According to PBEsol, LiFeP [P4/nmm, #129] has a formation energy per atom of -0.69 eV atom⁻¹.
According to MACE-MPA-0 (machine-learned potential), Mg$_3$CdCu$_8$ [P$\bar{4}$m2, #115] has a formation energy per atom of -0.12 eV atom⁻¹.
At the WC level, Zr2W3Ti3Si8 [Pmm2] (remark: doubtful: it includes the strain energy of another functional's geometry) shows a formation energy per atom of -0.37 eV atom⁻¹.
At the PBE level, In2PAs [I-42d] shows a formation energy per atom of -0.24 eV atom⁻¹.
According to RPBE, NiIn2 [I4/mcm] (remark: doubtful: it includes the strain energy of another functional's geometry) has a formation energy per atom of -0.10 eV atom⁻¹.
According to r2SCAN, InGaO3 [R-3] (remark: doubtful: it includes the strain energy of another functional's geometry) has a formation energy per atom of -1.93 eV atom⁻¹.
According to WC, BaCaPd$_4$As$_4$ [I4/mmm, #139] (remark: doubtful: it includes the strain energy of another functional's geometry) has a formation energy per atom of -0.72 eV atom⁻¹.
At the SevenNet-0 (machine-learned potential) level, zinc-blende GaP shows a formation energy per atom of -0.42 eV atom⁻¹. In experiments on it, the formation enthalpy is -24.4 kcal/mol (sphalerite, 298 K, dissociation pressure).
At the r2SCAN level, BaSrBiCl [P4/mmm, #123] shows a formation energy per atom of -1.76 eV atom⁻¹.
According to PBE+D3(BJ), a freestanding sheet of Hf$_2$SSe$_2$Te [Cm, #8] (1 monolayer) has a formation energy per atom of -1.18 eV atom⁻¹.
At the PBE level, Ba2TiSnO6 [P4/mmm] shows a formation energy per atom of -2.61 eV atom⁻¹.
At the LDA level, ZrNiSi$_2$ [Pmn2$_1$, #31] (remark: doubtful: it includes the strain energy of another functional's geometry) shows a formation energy per atom of -0.73 eV atom⁻¹.
According to PBE, Ga$_5$AlN$_6$ [R3, #146] has a formation energy per atom of -0.60 eV atom⁻¹.
At the LDA level, TaGeSi [Fdd2] shows a formation energy per atom of -0.38 eV atom⁻¹.
At the r2SCAN level, orthorhombic tridymite (SiO2) [C2221] shows a formation energy per atom of -3.01 eV atom⁻¹. In the lab, SiO2 (cristobalite) shows a formation enthalpy of -909.5 kJ/mol (298 K).
At the PBE level, CuInSe2 [Pmn21] shows a formation energy per atom of -0.39 eV atom⁻¹. In the lab, CuInSe2 (I-42d) shows a formation enthalpy of -200 kJ/mol.